Calculated properties

With r2SCAN meta-GGA, we obtain for a LiCu3ZnSi2S7(33-2) slab [Cc] (remark: perhaps lowered by a distortion) a specific surface energy of 0.52 J m⁻². With r2SCAN meta-GGA, we obtain for a ThGa3(10-11) slab [P6_3/mmc] a specific surface energy of 1.08 J m⁻². Calculations on an AuAl(001) slab [P2_1/c] with r2SCAN meta-GGA yield a specific surface energy of 0.36 J m⁻². Calculations on an ordered Hg0.25Zn0.75Se0.75S0.25(010) slab [Cm] with r²SCAN+rVV10 yield a specific surface energy of 0.84 J m⁻². With r2SCAN meta-GGA, we obtain for an Ac2PS(10-14) slab [R-3m] a specific surface energy of 0.67 J m⁻². With r2SCAN meta-GGA, we obtain for a pre-perovskite PTO(110) slab [I4/m] a specific surface energy of 0.40 J m⁻². With r2SCAN meta-GGA, we obtain for a SrLa2IrO6(111) slab [P2_1/c] (remark: may be polar) a specific surface energy of 1.13 J m⁻². With r2SCAN meta-GGA, we obtain for a Ta2Be17(01-12) slab [R-3m] a specific surface energy of 2.80 J m⁻². Calculations on a Sc2WB3(130) slab [Cmcm] with r2SCAN meta-GGA yield a specific surface energy of 2.02 J m⁻². Calculations on a Eu3IrC4(100) slab [C2/m] with r²SCAN+rVV10 yield a specific surface energy of 1.05 J m⁻². With r²SCAN+rVV10, we obtain for the (103) surface of Ce2BiO6 [I4/mmm] a specific surface energy of 0.95 J m⁻². With r2SCAN meta-GGA, we obtain for a Pd2AlGe2(0001) slab [P-3m1] a specific surface energy of 0.22 J m⁻². Calculations on a ZnIn2As2Te(11-20) slab [P3m1] with r²SCAN+rVV10 yield a specific surface energy of 0.62 J m⁻². With rev-vdW-DF2, we obtain for the (11-20) surface of BiTe2 [P-3m1] a specific surface energy of 0.35 J m⁻². With r2SCAN meta-GGA, we obtain for a ScPd7(111) slab [Fm-3m] a specific surface energy of 1.54 J m⁻². Calculations on a Ca4SnSe2S3(0001) slab [R-3m] with r2SCAN meta-GGA yield a specific surface energy of 0.21 J m⁻². Calculations on the (001) surface of LaNbO4 [I41/a] with r²SCAN+rVV10 yield a specific surface energy of 0.99 J m⁻². Calculations on the (30-32) surface of Co3Ni3GeP2 [P-62m] (no spin) with DFT-LDA yield a specific surface energy of 2.11 J m⁻². Calculations on the (101) surface of SnGe9 [P2/c] with r²SCAN+rVV10 yield a specific surface energy of 1.19 J m⁻². With r²SCAN+rVV10, we obtain for a Rb4AsBr3(101) slab [P2_1] a specific surface energy of 0.19 J m⁻². With r2SCAN meta-GGA, we obtain for a Mg26Cd9SnTe36(100) slab [P-4m2] a specific surface energy of 0.31 J m⁻². Calculations on the (110) surface of In3GeO6 [Cmc21] with r2SCAN meta-GGA yield a specific surface energy of 0.46 J m⁻². With r2SCAN meta-GGA, we obtain for a Ca3Mg21Ti4O32(001) slab [Cmmm] a specific surface energy of 0.85 J m⁻². With r2SCAN meta-GGA, we obtain for a TiPtB(0001) slab [P-3m1] a specific surface energy of 1.03 J m⁻².